crystal	system	method	remark	avg. cation Bader charge, cation layer no. 1 from surface, avg. of both faces [e]	avg. cation Bader charge, cation layer no. 2 from surface, avg. of both faces [e]	avg. cation Bader charge, cation layer no. 3 from surface, avg. of both faces [e]
substrate-free HfO$_{2}$ film with a thickness of 6 cation layers, cut parallel to the (100) plane of the polar Pca21 crystal	polar axis c, with 4 H2O taken up on each face per 25 Å² cell	r2SCAN+rVV10	not checked against measurements	2.68	2.66	2.66